When BaPtIn3 [I4mm] is calculated with r2SCAN meta-GGA, the magnetic moment per atom is 0.00 μB per atom.
We ran r2SCAN+rVV10 on O16Sr2Zr7 [R-3, no. 148] and found that its magnetic moment per atom is 0.00 μB per atom.
When Te5Tl7 [C2/m, no. 12] is calculated with r2SCAN meta-GGA, the magnetic moment per atom is 0.00 μB per atom.
When chalcopyrite As2SiZn [I-42d, no. 122] is calculated with r2SCAN meta-GGA, the magnetic moment per atom is 0.00 μB per atom.
When AgCr4GaS8 [F-43m, no. 216] is calculated with r2SCAN meta-GGA, the magnetic moment per atom is 0.00 μB per atom.
When CaTi2Rh3 [P4/mmm] is calculated with r2SCAN meta-GGA, the magnetic moment per atom is 0.00 μB per atom.
When Ba3Ga2As4 [Pnma] is calculated with HSEsol, the magnetic moment per atom is 0.00 μB per atom.
When BiLa3O6 [R-3, no. 148] is calculated with r2SCAN meta-GGA, the magnetic moment per atom is 0.00 μB per atom.